DFT results

AgInZrF$_8$ (Cc) / DFT-HSE06 / formation enthalpy: -2.94 eV/atom
La$_2$Sn$_2$O$_7$ (lanthanum stannate) (Fd$\bar{3}$m), (110) facet / DFT-r2SCAN / E$_{surf}$: 1.86 J/m2
PbTcO$_3$ (Fd$\bar{3}$m) / DFT-r2SCAN / atomic volume: 13.9 Å3/atom
ScFeGe$_2$ (Pbam) / DFT-r2SCAN / atomic volume: 15.7 Å3/atom